vanadium trialuminide [I4/mmm], D0_22 structure, 0.2 at.% excess V | r2SCAN + transition-state theory with r2SCAN vibrations (remark: this method missed its lab check on diffusion in compounds; uses lower magnetic states in which it wasn't relaxed; a lower path may exist) | Ea of V net-transport diffusivity (not tracer) at 300 °C, ⊥ c 2.51 eV | log10 of the mass-transport (not tracer) diffusion coefficient of V in cm²/s at 100 °C in the basal plane -37.9 | log10 of the mass-transport (not tracer) diffusion coefficient of V in cm²/s at 300 °C in the basal plane -26.1 | log10 of the mass-transport (not tracer) diffusion coefficient of V in cm²/s at 400 °C in the basal plane -22.8 | D0,⟂c(V), net-transport diffusion coefficient, not tracer 0.0001 cm²/s | activation volume for net-transport (non-tracer) diffusion of V in the basal plane 0.90 atomic volumes